Simulation summary

compound & symmetry & system & functional & remark & result \\
\hline
Li$_{2}$CdSiTe$_{4}$ & I$\bar{4}$2m, tetragonal & - & r2SCAN+rVV10 & - & shear modulus 12 GPa; Young's modulus E 32 GPa \\
FeIrO$_{4}$ & I4$_{1}$md, tetragonal & - & r²SCAN & - & equilibrium crystal shape (ECS) elongation 1.15; flatness of the equilibrium crystal shape 1; proportion of the equilibrium particle surface occupied by the dominant facet type 38 %; area-averaged γ of the equilibrium crystal shape (ECS) 1.37 J/m2; E$_{f}$ of a 5 nm nanoparticle -1.066 eV/atom; equilibrium crystal shape (ECS) sphericity Ψ 0.939 \\
Ga$_{2}$Si$_{2}$O$_{7}$ & P2$_{1}$/c, monoclinic & - & G0W0 with spin-orbit coupling & - & calculated band gap 7.15 eV \\
YIn(BO$_{3}$)$_{2}$ & R$\bar{3}$, rhombohedral & - & HSE & - & calculated lowest direct bandgap 6.29 eV \\
Ca4As3 & Pbam & interstitial H & the study of a defect (r2SCAN+rVV10, against HSE06's band edges, with one trapped carrier's self-interaction removed) & - & energy of formation of the defect with the Fermi energy at the gap centre, in the growth limit that favours it 0.86 eV \\
V3MoO6 & R3 & - & HSE & - & bulk modulus calculated with the HSE06 hybrid functional 225 GPa; shear modulus calculated with the HSE06 hybrid functional 74 GPa; HSE06 Young's modulus 201 GPa \\
beta-FeSe & P4/nmm & - & r2SCAN+rVV10 & - & energy barrier for interlayer sliding 6.57 meV Å⁻²; interlayer sliding barrier (at the harder gap if there are two) 6.57 meV Å⁻² \\
CaAl$_{2}$As$_{2}$O$_{7}$ & R32, rhombohedral & - & r²SCAN & - & shear modulus 30 GPa; Young's modulus E 79 GPa \\
ZnTiF$_{6}$ & R$\bar{3}$, rhombohedral & - & r2SCAN0 & - & V/N 13.1 Å^3/atom \\
Sc$_{2}$(CN$_{2}$)$_{3}$ & R$\bar{3}$c, rhombohedral & - & HISS & - & calculated electronic band gap at the HISS level 5.34 eV; calculated HISS minimum direct gap minus fundamental gap 0.05 eV \\
ordered Cu$_{3}$Sn$_{0.5}$Ge$_{0.5}$ & Pmm2, orthorhombic & - & r²SCAN & - & V/N 13.2 Å^3/atom \\
ZrNb$_{5}$C$_{4}$ & C2/m, monoclinic & (001) surface & DFT-LDA & - & E$_{vac}$ − E$_{F}$ 3.55 eV \\
Ra$_{3}$In$_{4}$O$_{9}$ & R$\bar{3}$m, rhombohedral & - & HSE & - & calculated lowest direct bandgap 2.77 eV; calculated E$_{g}$ (with SOC) 2.74 eV \\
ordered Sn$_{0.5}$Ge$_{0.5}$NbP$_{3}$O$_{12}$ & R3, rhombohedral & (2$\bar{1}$$\bar{1}$3) surface & r²SCAN & may be polar & E$_{surf}$ 1.25 J/m2 \\
vanadomalayaite (CaVSiO$_{5}$) & - & - & r2SCAN+U & - & shear modulus 74 GPa; Young's modulus E 189 GPa \\
MnPt$_{2}$Se$_{6}$ & C2/m, monoclinic & - & r2SCAN+rVV10 & - & layer exfoliation energy 20.8 meV Å⁻² \\